Measurements on Ba3(PO4)2 (R-3m) find a formation enthalpy of -3.233 eV/atom (crystalline). r2SCAN+rVV10 gives palmierite-type Ba3(PO4)2 a formation energy of -3.22 eV/atom. r2SCAN+U gives strontium iron oxide (SrFe2O4) (space group P-1, no. 2) a net magnetic moment of 0.00 μB/atom. r2SCAN+U gives copper nickel tin oxide (Cu2NiSnO4) (space group P2/m, no. 10) a largest atomic moment of 1.69 μB, a magnetisation of 0.00 T and a lead of parallel spins over the best other order of -4 meV per magnetic atom. Experimentally, Ag2O3 (Fdd2) has a density of 7.084 g/cm³. r²SCAN gives Ag2O3 (space group Fdd2) a density of 7.00 g/cm³, an energy above competing phases of 86 meV/atom and a cohesive energy of 2.90 eV/atom. r²SCAN predicts that intermetallic Li4In (space group R-3m, no. 166) has a net magnetic moment of 0.00 μB/atom. r2SCAN+U gives Sr9FeO10 (space group Pmmm) a largest atomic moment of 3.27 μB, a magnetisation of 0.00 T and a lead of parallel spins over the best other order of -91 meV per magnetic atom. r2SCAN+U predicts that Y2NiMnO6 (space group P21/c) has a density of 5.93 g/cm³ and an energy above competing phases of -33 meV/atom. HSE06 predicts that MgAl2SiAs4 (space group Pmn2_1, no. 31) has a computed least direct gap of 2.34 eV. r²SCAN gives Ta7Fe4Si2C7 (space group I4mm) a computed band gap of 0.00 eV. r2SCAN with spin-orbit coupling gives rock-salt PbSe (space group Fm-3m) a spin splitting at the valence edge in r2SCAN of 0.000 meV, a Rashba coefficient of the valence edge in r2SCAN of 0.00 eV Å, a spin splitting at the conduction edge in r2SCAN of 0.000 meV, a Rashba coefficient of the conduction edge in r2SCAN of 0.00 eV Å and a valley splitting of the valence edge in r2SCAN of 0.000 meV. r2SCANh gives Ac3O4(N3) (space group R-3m) a volume of 19.0 Å³/atom. HSEsol predicts that cesium sodium cadmium telluride (CsNaCdTe2) (space group P3m1, no. 156) has a net magnetic moment of 0.00 μB/atom. r²SCAN gives strontium indium tantalum oxide (SrInTa2O6) (space group Fm-3m, no. 225) a volume of 13.1 Å³/atom. HSE06 predicts that RbScO2 (space group P-3m1) has a computed band gap of 5.24 eV. PBE predicts that ordered Ta0.5Nb0.5B (space group I4_1md, no. 109) has a net magnetic moment of 0.00 μB/atom. r²SCAN gives Ca3Ga2As4 (space group C2/c) a bulk modulus of 53 GPa.